Calculated properties

amorphous ternary oxide containing gallium and zinc in a mole ratio of 1 to 5, Ga atom (bonded to 4 O; 3.84 Å from the defect) at interstitial H (charge -1; as H on metal; nearest metals Zn at 1.7 Å, Zn at 2.0 Å, Zn at 2.4 Å, Zn at 2.5 Å and Zn at 2.9 Å) / r²SCAN (remark: not checked against measurements; a learned potential made the glass; usually not the lowest form at this charge; without the cell's charged background, about 0.2 eV higher per unit of positive charge; with the core hole its sign may differ) / initial-state Ga 1s binding-energy shift (relative to its element's mean in the defect-free film) -0.10 eV / initial-state Ga 1s binding-energy shift (relative to the same atom without the defect) 0.06 eV
GaN(0001) slab with its topmost Ga atoms present as 75% Ga–NH2 and 25% Ga–NH3, band of the Ga-N stretch of NH2 bonded to Ga (mixed with the torsion of NH2 bonded to Ga; 11 modes per cell), cell area 1.0 nm² / rev-vdW-DF2 (remark: the slab has an unscreened polarization field) / harmonic wavenumber (intensity-weighted mean) 533 cm-1
cubic Ta (Im-3m), Be_i diffusion / PBEsol on r2SCAN geometries (remark: not checked against measurements; activation energies built on it missed their lab check) / migration barrier (in all three dimensions) 0.28 eV
α-quartz GeO2, defect pair of Al on the Ge site and N on the O site (AlGe–NO), charge 0, spin 1, about C1 symmetry, nucleus: O with 1 Al at 1.71 Å and 1 Ge at 1.72 Å, 2.76 Å from the atom with the most spin / r2SCAN on HSE06 geometries / quadrupole coupling eQVzz/h of ¹⁷O -5.54 MHz / net spin on the atom (in its Voronoi cell) 0.062 electrons
a 6-layer stack of WSe2 in AbA BcB AbA CaC BcB CaC stacking, sites lettered from the bottom, anions in capitals / r2SCAN+rVV10 (remark: not checked against measurements) / mean electrostatic potential at layer 2's atoms minus layer 1's (from the bottom) -39.0 mV / electron transfer upward from layer 1 to layer 2 1.37 ×10¹² cm⁻² / mean electrostatic potential at layer 3's atoms minus layer 2's (from the bottom) 48.2 mV / electron transfer upward from layer 2 to layer 3 -1.48 ×10¹² cm⁻² / mean electrostatic potential at layer 4's atoms minus layer 3's (from the bottom) 49.3 mV / electron transfer upward from layer 3 to layer 4 -1.46 ×10¹² cm⁻²
Cl_O in amorphous In-Zn oxide (In:Zn = 1:2), site: O, original bond lengths: O–Zn 1.96 and 2.03 Å, O–In 2.06 and 2.46 Å / r²SCAN (remark: a learned potential made the glass; not checked against measurements; one site in one model; one of its charges may have a lower form; the ion has left its site, so it's more like an interstitial near a neutral vacancy; includes a lasting rearrangement of the glass; in a larger cell the conduction band may take its electrons) / transition level below conduction band (+1/-1) -0.74 eV
hydroxylated (-111)-oriented monoclinic HfO2 surface with 2.3 × 10¹⁴ terminal and 2.3 × 10¹⁴ bridging OH per cm², band of the rock of CH2 bonded to Al and C (mixed with the Al-C stretch of CH2 bonded to Al and C; the lower in wavenumber of 2 such; one mode per cell) at the reacting site after the step O-H* + AlEt3 → O-AlEt2* + C2H6, cell area 1.3 nm² / r2SCAN+rVV10 (remark: the product may have lower forms) / share of the named motion in the band 38 %
reaction Al(MeCp)Cl2* → AlCl2* + (MeCp)* on Al-terminated D023-ZrAl3(110) / harmonic transition-state theory on rev-vdW-DF2 (remark: this method missed its lab check on barriers) / log10 of the forward rate constant in s⁻¹ (200 °C) 8.6 / log10 of the forward rate constant in s⁻¹ (300 °C) 9.3 / log10 of the forward rate constant in s⁻¹ (400 °C) 9.9 / log10 of the backward rate constant in s⁻¹ (300 °C, per site at unit coverages) 9.5 / log10 of the reaction probability per collision from the gas (300 °C) 0.0